Formula  Space group  System  Method  Remark  Result  experiment
InGaSe2  P-3m1  sheet, 1 layer  PBE+D3(BJ)  doubtful  conduction band minimum below the vacuum level 4.45 eV  -
CdI2-type PdTe2  -  neutral oxygen interstitial defect (O_{i}), 27 atoms per supercell  PBEsol  -  electronic density of states near the Fermi level (within about 0.4 eV) 0.437 states/eV per atom  -
CdMgS2  No. 156  silver on the cadmium site (Ag_{Cd}), 1 of 9 replaced  PBEsol  -  substitution energy E_sub 2.10 eV  -
InGa2Al3N6  Cm  neutral Al vacancy (site 2 of 3), 36-atom cell  LDA  -  total magnetic moment per cell 2.952 μ_B; highest spin moment of any atom 0.684 μ_B  -
BP  No. 194  two-dimensional (2D) nanosheet, 2L  rev-vdW-DF2  doubtful: the k-points may have missed a band edge, or a crossing of bands  IP 5.36 eV  -
HfZrTiN3  P3m1  F substituting for N (site 4 of 6), 16.7% F  PBE  -  electronic density of states near the Fermi level (within about 0.4 eV) 0.445 states/eV per atom  -
CuPt-ordered AsGa2P (11-20) surface  No. 160  7.8 Å thick  LDA  doubtful: it includes the strain energy of another functional's geometry  specific surface energy 0.86 J m⁻²  -
Pb5S4Se  No. 71  -  revTPSS  doubtful: it includes the strain energy of another functional's geometry  formation energy -0.56 eV atom⁻¹  -
Cd2S4SeZn3  No. 160  -  PET-MAD-S 1.6 (machine-learned potential)  -  softest optical mode frequency at q = 0 (negative if unstable) 31.31 cm^-1  -
In3N6Sc2Y  No. 156  neutral nitrogen interstitial (N_{i}), pure-element reservoirs, 36-atom supercell  PBEsol  -  E_f 2.53 eV  -
β-cristobalite O2Si  No. 122  at a (001) biaxial strain of +1%  HSE06  -  computed widest band gap in the vicinity of the Fermi level 7.422 eV; computed electronic gap between occupied and empty levels 7.422 eV  unstrained O2Si (amorphous, fused silica): band gap = 9.0 eV (298 K)
Pb5SSe2Te2 (010) surface  No. 160  6.6 Å thick  LDA  doubtful: it includes the strain energy of another functional's geometry  specific surface energy 0.54 J m⁻²  -
C2TiW (11-20) surface  No. 166  4.6 Å thick  PBEsol  -  E_vac − EF 4.32 eV  -
wurtzite CdSe (10-10) surface  -  18.6 Å thick  PBE+D3(BJ)  -  conduction band minimum below the vacuum level 4.55 eV  CdSe (P63mc): electron affinity = 4.95 eV (approximate value)
Heusler Co2SnTi  No. 225  zinc on the tin site (Zn_{Sn}), 1 of 8 replaced  r2SCAN  -  lattice parameter a 6.027 Å; doped-site bond distance d_avg, averaged over the 8 nearest neighbours 2.567 Å; atomic volume change ΔΩ/Ω0 -1.591 %  -
InF3  R-3c  (11-20) surface, 13.5 Å film  LDA  -  IP 9.72 eV  -
LaIr2As2  P4/nmm  (110) surface, 8.7 Å film  PBE  -  specific surface energy 0.92 J m⁻²  -
Al2SeTe  -  two-dimensional (2D) nanosheet  LDA  -  electron band mass 0.41 m₀  -
MoReS2Te2  Imm2  (110) surface, 15.3 Å film  r2SCAN  -  E_vac − EF 4.73 eV  -
orthorhombic MgN2Si  -  neutral vacancy on the nitrogen sublattice (V_{N}) (site 1 of 2), 32 atoms per supercell  PBE  -  total magnetic moment per cell 0.999 μ_B; highest spin moment of any atom 0.140 μ_B  -
MgLu  -  (11-20) film, about 10 Å thick, with Y for the outermost Lu  LDA  -  electronic density of states near the Fermi level (within about 0.2 eV) 1.498 states/eV per atom  -
Ba3K2Sr3 (11-20) surface  No. 160  10.6 Å thick  SevenNet-l3i5 (machine-learned potential)  -  specific surface energy 0.06 J m⁻²  -
Hf3O8Zr  No. 4  -  PBE  doubtful: it includes the strain energy of another functional's geometry  mixing energy relative to HfO2 and ZrO2 in the Pbca structure -0.457 meV/atom  -
FePd (11-20) surface  No. 166  5.3 Å thick  PBEsol  -  net spin moment 1.65 Bohr magnetons per atom  -